DFT-HSE06 gives As3 Ba3 In2 P1 (space group No. 5) (remark: without LO-TO splitting) a highest-frequency Γ mode without LO–TO splitting of 299 cm⁻¹.
MACE-MPA-0 (machine-learned potential) predicts that Cs1 Nb1 O3 (space group No. 160) (remark: without LO-TO splitting) has a highest-frequency Γ mode without LO–TO splitting of 646 cm⁻¹.
DFT-PBEsol predicts that B1 In2 Sb3 (space group No. 156) (remark: without LO-TO splitting) has a highest-frequency Γ mode without LO–TO splitting of 534 cm⁻¹.
DFT-HSE06 gives L21-Ni2TiAl (remark: without LO-TO splitting) a highest-frequency Γ mode without LO–TO splitting of 325 cm⁻¹.
MACE-MPA-0+D3(BJ) (machine-learned potential) predicts that As1 Ca2 P1 S6 (space group No. 146) (+1% biaxial strain in the (0001) plane) (remark: without LO-TO splitting) has a highest-frequency Γ mode without LO–TO splitting of 512 cm⁻¹.
PET-OMat-S (machine-learned potential) gives ordered CaCd0.5Zn0.5O2 (space group No. 121) (remark: doubtful: it relaxed to a cell whose proportions differ from the given one's by over 8%; without LO-TO splitting) a highest-frequency Γ mode without LO–TO splitting of 467 cm⁻¹.
DFT-PBEsol gives Mo7 Ti1 (space group No. 123) (-2% biaxial strain in the (001) plane) (remark: without LO-TO splitting) a highest-frequency Γ mode without LO–TO splitting of 315 cm⁻¹.
DFT-r2SCAN predicts that Ca4 Cl1 H1 N2 (space group No. 166) (remark: without LO-TO splitting) has a highest-frequency Γ mode without LO–TO splitting of 834 cm⁻¹.